SrIr2GeAs (I4mm, no. 107) / r²SCAN / K0: 80 GPa
TaCoAl5 (P4/mmm, no. 123) / r²SCAN / interband contribution to ε2 at 3 eV: 13 / interband contribution to ε2 at 5 eV: 14
K2NaBiO4 (I-4, no. 82) / r²SCAN / first-neighbor distance r(Bi–O): 2.01 Å / first-neighbor distance r(Na–O): 2.26 Å / first-neighbor distance r(K–O): 2.61 Å
SrCa3Sn4O12 (Pm) / r²SCAN / number of electrons in occupied 5s states per Sn atom: 0.6 / tin 5s band centre (filled states only, valence band top at zero): -6.28 eV / number of electrons in occupied 5p states per Sn atom: 0.9 / tin 5p band centre (filled states only, valence band top at zero): -3.43 eV / number of electrons in occupied 2p states per O atom: 5.2 / oxygen 2p band centre (filled states only, valence band top at zero): -1.56 eV
Ni3SiB (C2/m) / r²SCAN / N(EF): 0.28 per eV per atom
Mn2NbO3(PO4) (Cm, no. 8) / r2SCAN+U / first-neighbor distance r(P–O): 1.53 Å / first-neighbor distance r(Nb–O): 1.84 Å / first-neighbor distance r(Mn–O): 2.04 Å
PrNHCl (P63mc) / r²SCAN / me* in the ab plane: 0.87 mₑ / electron mass parallel to the c-axis: 1.6 mₑ
Cu4Au3Al (Immm, no. 71) / r²SCAN / Cu 3d contribution to N(EF) in states per eV per Cu atom: 0.087 / Au 5d contribution to N(EF) in states per eV per Au atom: 0.066 / Al 3p contribution to N(EF) in states per eV per Al atom: 0.35
Fe6Ni5Rh (Cmmm, no. 65) / r²SCAN / shear modulus: 73.1 GPa / Young's modulus E: 195 GPa / Poisson's ratio (μ): 0.33 / density: 8.78 g/cc / B: 194 GPa / universal anisotropy factor AU: 1.7
Zr2Co2Al (P4/mbm, no. 127) / r2SCAN + SOC / magnetocrystalline anisotropy K: -0.42 MJ/m³ / magnetic anisotropy ΔE: -0.11 meV per magnetic atom
Ca2Au4GaAl3 (P-4m2, no. 115) / r²SCAN / free-carrier plasma energy without interband screening: 5.29 eV / minimum principal-axis bare plasma energy ħω_p,min: 2.99 eV / lowest bulk plasmon energy: 8.51 eV / −Re(ε)/Im(ε) at a wavelength of 633 nm: 0.78 / αs (opaque sample): 27 % / daylight transmittance of a 10 nm film: 26 %
RhCuZnGa (Pmmm, no. 47) / r²SCAN / ρ × λ (worst axis): 9.22 ×10⁻¹⁶ Ω m²
KBe2B3O7 (C2/c) / r²SCAN / K0: 60 GPa
FrGdW2O8 (C2/c) / r2SCAN+U / formation energy per atom: -2.65 eV/atom
Mg2Rh2P (P4/mbm) / r²SCAN / ρ × λ (worst axis): 16.7 ×10⁻¹⁶ Ω m²
ScVO2Br2 (Pmm2, no. 25) / r2SCAN+U+rVV10 / Néel temperature TN: 13 K / mean-field estimate of the ordering temperature: 56 K / ΘCW: -36 K / width of the magnon spectrum: 19 meV / maximum magnon velocity: 7.0 km/s
Pd4Cu (I4/mmm, no. 139) / r²SCAN / interband contribution to ε2 at 0.5 eV: 75 / interband contribution to ε2 at 0.75 eV: 52 / interband contribution to ε2 at 1 eV: 41 / interband contribution to ε2 at 1.25 eV: 34 / interband contribution to ε2 at 1.5 eV: 26 / interband contribution to ε2 at 2 eV: 17
C13H11ClN2O7 (P-1) / r2SCAN+rVV10 shifted to the HSE06 gap / long-wavelength index of refraction: 1.75 / ε_inf: 3.05 / index of refraction n for 589 nm light: 1.80 / static electronic birefringence: 0.258 / birefringence (λ = 589 nm): 0.303 / Abbe number: 19
Gd2AlGe6 (C2/m, no. 12) / r²SCAN / formation energy per atom: -0.44 eV/atom
Ca2LaCu2GaO7 (Ima2) / r2SCAN shifted to the HSE06 gap / long-wavelength index of refraction: 2.16 / ε_inf: 4.65 / index of refraction n for 589 nm light: 2.30 / static electronic birefringence: 0.328 / birefringence (λ = 589 nm): 0.461 / Abbe number: 8.2
Sr2AlRhO6 (Fm-3m, no. 225) / r²SCAN / maximum spin moment within an atomic sphere: 0.74 Bohr magnetons
AuBiAs2 (C2/m, no. 12) / r²SCAN / wavelength at the reflectance minimum: 420 nm / reflectivity at the dip wavelength: 53 %
K2LiLuBi2 (Ibam, no. 72) / r2SCAN+rVV10 / first-neighbor distance r(Lu–Bi): 3.01 Å / first-neighbor distance r(Li–Bi): 3.04 Å / first-neighbor distance r(K–Bi): 3.60 Å
SrTiRhP2 (I-4m2, no. 119) / r²SCAN (remark: metallic, and in good metals electrons carry most of the heat) / ratio of bulk to shear moduli (K/G): 2.64 / longitudinal speed of sound: 4.88 km/s / shear-wave speed cs: 2.45 km/s / Debye sound velocity vD: 2.75 km/s / Debye temperature (ΘD): 304 K / minimum lattice thermal conductivity: 0.75 W/m·K